Calculated properties

We ran HSE06 on CdCu5As2S6Se2 (P1) (two dopants in close proximity) (remark: doubtful: it includes the strain energy of another functional's geometry) and found that its defect pairing energy (negative when pairing is favourable) is -0.093 eV.
When TaSn3SSe7 (Pm) is calculated with HSE06+D3(BJ) (remark: doubtful: it includes the strain energy of another functional's geometry), the ΔEf is -0.54 eV atom⁻¹.
We ran vdW-DF3-opt1 on the Zr2GaC(11-20) surface (R3m) (9.9-Å-thick slab) (remark: doubtful: it includes the strain energy of another functional's geometry) and found that its surface formation energy is 2.04 J m⁻².
When NbPdGa (I4mm) is calculated with PET-MAD-S 1.6 (machine-learned potential), the shear modulus (VRH average) is 65.94 GPa, the Young's modulus E in the Hill approximation is 175.1 GPa, the elastic stiffness c11 is 254.9 GPa, the elastic stiffness c12 is 117.3 GPa, the elastic stiffness c13 is 139.2 GPa and the elastic stiffness c33 is 226.1 GPa.
We ran PBEsol on WCoGe (P-62m) and found that its average volume per atom is 13.1 Å³/atom.
We ran LDA on a nanosheet of 1T-HfTe2 (3-layer stack) and found that its DOS within ~0.2 eV of EF is 0.263 states/eV per atom.
When a nanosheet of Mo3S5Te (Cm) (thickness 1 layer) is calculated with r2SCAN-L, the calculated smallest direct gap is 1.695 eV.
When a neutral Ti-on-V antisite in a sheet of TiV2Se6 (27-atom cell) is calculated with LDA (remark: doubtful), the net μ_spin per cell is 3.615 Bohr magnetons.